Calculated properties

According to HISS, tetragonal ScHf2Al9 (P4/mmm) has a density of states within about 0.4 eV of the Fermi energy of 0.298 states/eV per atom.
According to PET-OMAD-S (machine-learned potential), the (001) cubic SrAuP surface (P2_13) (9.8 Å film) has a surface energy per unit area of 0.77 J/m^2.
According to LDA+U, a (0001) thin film of Li2NiO2 (about 10 Å thick) has a total magnetic moment per atom of 0.40 Bohr magnetons per atom.
According to HSEsol, the (010) monoclinic KHO surface (P2_1/c) (7.9 Å film) has an electron affinity of 0.77 eV.
At the vdW-DF3-opt1 level, a substitutional yttrium impurity at the hafnium site (next to 3 Se and 3 Te) in trigonal Hf2ZrSeTe5 (P3m1) (25% Y) shows a density of states within about 0.4 eV of the Fermi energy of 0.319 states/eV per atom.
At the DFT-PBEsol level, a (110) thin film of CaLa4Au5 (about 10 Å thick ({110} on the underlying cubic axes), with Y for the outermost Ca) shows a work function φ of 2.91 eV.
According to vdW-DF2, Al substituting for Ga (14-fold site) in Rh2NiGa3 (P4/mmm) (1 in 12) (remark: doubtful: it includes the strain energy of another functional's geometry) has a substitution energy E_sub of -1.23 eV.
At the DFT-PBEsol level, a neutral tantalum vacancy (14-fold site) in hexagonal Ta4V3 (P6/mmm) (28-atom cell, V-rich) shows a ΔEf of 3.22 eV.
According to DFT-PBEsol, a substitutional tungsten impurity at the chromium site in A-site-ordered perovskite YCr4Cu3O12 (1 in 8) has a density of states within about 0.4 eV of the Fermi energy of 0.319 states/eV per atom, a spin polarization around the Fermi energy of 83.06 %, a net magnetic moment of the simulation cell (spin only) of 12 μB and a largest local spin magnetic moment μ_spin of 1.993 μB.
At the DFT-r2SCAN level, tetragonal Li3Hg2In3Se8 (P-4) shows an average volume per atom of 27.1 Å³/atom.
According to DFT-r2SCAN, Rb2AuBr4 (P4/mmm) has an average volume per atom of 37.8 Å³/atom.
At the DFT-r2SCAN level, a neutral Pt vacancy (5-fold site) in La2Pt3NiAl4 (P-4m2) (30-atom cell, from the pure elements) shows a ΔEf of 3.46 eV.